Calculated properties

When orthorhombic WMoN₂ (space group Pmc2₁) (+3% (100) biaxial strain) is calculated with LAK, the density of states N(E) averaged over approximately EF ± 0.2 eV is 0.382 states/eV per atom. When B2 MgAg (space group Pm3̄m) is calculated with PBE+SOC, the density of states N(E) averaged over approximately EF ± 0.2 eV is 0.277 states/eV per atom and the average band velocity magnitude at EF is 12.67 10⁵ m/s. We ran rev-vdW-DF2 on tetragonal CuSnO₂ (space group P4mm) (-2.4% (001) biaxial strain) (remark: doubtful) and found that its density of states N(E) averaged over approximately EF ± 0.2 eV is 0.241 states/eV per atom. We ran DFT (PBE) on tetragonal Sn₂GeC (space group P4̄m2) (remark: doubtful) and found that its density of states N(E) averaged over approximately EF ± 0.2 eV is 0.204 states/eV per atom. When hexagonal TaInS₂ (space group P6̄m2) (+1.5% [11̄00] uniaxial strain) is calculated with DFT (PBE), the density of states N(E) averaged over approximately EF ± 0.2 eV is 0.317 states/eV per atom, the average band velocity magnitude at EF is 5.081 10⁵ m/s, the E(ε) − E(0) is 1.927 meV/atom and the stress along the uniaxial loading direction (positive for tension) is 1.863 GPa. We ran DFT-LDA on cubic NiSn (space group Pm3̄m) and found that its density of states N(E) averaged over approximately EF ± 0.2 eV is 0.524 states/eV per atom, its average band velocity magnitude at EF is 6.156 10⁵ m/s, its GH is 11.48 GPa, its Hill-averaged Young's modulus is 33.57 GPa, its elastic tensor component C11 is 181.5 GPa and its elastic tensor component C12 is 130.6 GPa. When hexagonal Ta₂Nb₃N₅ (space group P6̄m2) (-2.25% (0001) biaxial strain) is calculated with DFT (PBE) (remark: doubtful), the density of states N(E) averaged over approximately EF ± 0.2 eV is 0.059 states/eV per atom. When TiNb3CN3 (space group P4/mmm) (+2% biaxial strain in the (001) plane) is calculated with LAK (remark: doubtful: the k-mesh, or the interpolation on it, may be too coarse), the density of states N(E) averaged over approximately EF ± 0.2 eV is 0.483 states/eV per atom. When cubic Ga₄P (space group P4̄3m) is calculated with rev-vdW-DF2, the density of states N(E) averaged over approximately EF ± 0.2 eV is 0.365 states/eV per atom. We ran optB88-vdW on WC-type tantalum arsenide and found that its density of states N(E) averaged over approximately EF ± 0.2 eV is 0.155 states/eV per atom and its average band velocity magnitude at EF is 3.749 10⁵ m/s. We ran DFT-LDA on Ag2PbGeO4 (space group P-3m1) (at 6 GPa) and found that its density of states N(E) averaged over approximately EF ± 0.2 eV is 0.352 states/eV per atom. We ran WC on tetragonal Cr₂Fe₂C (space group P4/mmm) (remark: doubtful) and found that its density of states N(E) averaged over approximately EF ± 0.2 eV is 0.868 states/eV per atom. We ran DFT (r2SCAN) on orthorhombic Ba₂TiRuO₆ (space group Amm2) and found that its density of states N(E) averaged over approximately EF ± 0.2 eV is 0.145 states/eV per atom and its spin polarization near EF is -82.83 %. We ran DFT (PBE) on rhombohedral lithium auride (space group R3̄m) and found that its density of states N(E) averaged over approximately EF ± 0.2 eV is 0.301 states/eV per atom and its average band velocity magnitude at EF is 9.981 10⁵ m/s. When rhombohedral SnGe₇Si₂ (space group R3m) is calculated with vdW-DF (remark: doubtful), the density of states N(E) averaged over approximately EF ± 0.2 eV is 0.034 states/eV per atom. When Li3Mg5 (space group P3m1) (on the lattice of Li3Ag5) is calculated with WC, the density of states N(E) averaged over approximately EF ± 0.2 eV is 0.368 states/eV per atom.